Task: estimate the the study of doping limits (r2SCAN, against HSE06's band edges) result for brannerite-type ZnV2O6 in C2/m.
Answer: n-type doping limit below the CBM 0.682 eV and VBM-referenced Fermi energy at the hole-doping limit 1.75 eV

Task: estimate the the study of doping limits (r2SCAN, against HSE06's band edges) result for Ga4SiC4 in P63mc.
Answer: n-type doping limit below the CBM 1.16 eV, VBM-referenced Fermi energy at the hole-doping limit 1.06 eV and max(n-type doping limit below CBM, p-type doping limit above VBM) 1.16 eV

Task: estimate the the study of doping limits (r2SCAN+rVV10, against HSE06's band edges) result for chalcopyrite zinc tin arsenide.
Answer: n-type doping limit below the CBM -0.28 eV, VBM-referenced Fermi energy at the hole-doping limit -0.28 eV and min(n-type doping limit below CBM, p-type doping limit above VBM) -0.28 eV

Task: estimate the the study of doping limits (r2SCAN+rVV10, against HSE06's band edges) result for β-germanium diselenide in #14.
Answer: n-type doping limit below the CBM -0.10 eV, VBM-referenced Fermi energy at the hole-doping limit 0.01 eV and max(n-type doping limit below CBM, p-type doping limit above VBM) 0.01 eV

Q: What does the study of doping limits (r2SCAN, against HSE06's band edges) give for Zn4B6O13 in #217?
A: The n-type doping limit below the CBM is 0.33 eV and the VBM-referenced Fermi energy at the hole-doping limit is 1.11 eV.

Q: What does the study of doping limits (r2SCAN+rVV10, against HSE06's band edges) give for Pb2Bi2Se5 in #164?
A: The n-type doping limit below the CBM is 0.04 eV, the VBM-referenced Fermi energy at the hole-doping limit is 0.26 eV and the max(n-type doping limit below CBM, p-type doping limit above VBM) is 0.26 eV.

Task: estimate the the study of doping limits (r2SCAN, against HSE06's band edges) result for Ce5Zr3O16 in #21.
Answer: n-type doping limit below the CBM -0.65 eV and VBM-referenced Fermi energy at the hole-doping limit 1.71 eV

Q: What does the study of doping limits (r2SCAN+rVV10, against HSE06's band edges) give for Al4(P2S6)3 in #5?
A: The n-type doping limit below the CBM is 1.09 eV, the VBM-referenced Fermi energy at the hole-doping limit is 0.48 eV and the min(n-type doping limit below CBM, p-type doping limit above VBM) is 0.48 eV.